- tetragonal Pt4Pd6LiCu in I4/mmm: AM05 (remark: doubtful: it includes the strain energy of another functional's geometry) mixing enthalpy with respect to P4/mmm Pt2Pd3Cu and P4/mmm Pt2Pd3Li -8.682 meV atom⁻¹